Crystal, Space group, Case, Theory, Remark, Surface energy σ [J/m²]
silver chloride AgCl, P4₂/mnm, "(1 0 0) surface plane, 10.6 Å thick film", DFT-PBEsol, -, 0.01
(10-10) Na₃Ba₃PBi₂ surface, P-62m, 21.7 Å thick film, DFT-PBEsol, -, 0.60
iridium cobalt germanide IrCoGe₂, Fm-3m, "(1 1 0) surface plane, 8.5 Å thick film", DFT-PBEsol, -, 0.76
potassium strontium rhodium hydride KSrRhH₆, F-43m, "(1 1 0) surface plane, 5.4 Å thick film", mBEEF, doubtful: it includes the strain energy of another functional's geometry, 0.37
yttrium tantalum germanide YTaGe, P4/nmm, "(1 0 0) surface plane, 6.0 Å thick film", DFT (LDA), doubtful: it includes the strain energy of another functional's geometry, 2.09
SrRu2O6, P-31m, "(11-20) surface, 10.5 Å film", DFT-PBEsol, -, 0.84
magnesium zinc selenide MgZnSe₂, Pmc2₁, "(0 1 0) surface plane, 7.1 Å thick film", MS0, doubtful: it includes the strain energy of another functional's geometry, 0.46
(0 1 0) IrPTe surface, Pca2₁, 18.2 Å thick film, DFT (r2SCAN), -, 0.83
(11-20) GaAl₃PSb₃ surface, R3m, 4.2 Å thick film, hybrid DFT (HSE06), doubtful: it includes the strain energy of another functional's geometry, 0.46
titanium gallium nitride Ti₂GaN, R3m, "(11-20) surface plane, 4.4 Å thick film", HISS, doubtful: it includes the strain energy of another functional's geometry, 2.23
barium bismuth iodide Ba₄BiI₅, Immm, "(1 0 0) surface plane, 7.7 Å thick film", DFT (r2SCAN), -, 0.41
Mo₈Ru intermetallic, I4/mmm, "(1 1 0) surface plane, 13.2 Å thick film", HISS, doubtful: it includes the strain energy of another functional's geometry, 3.60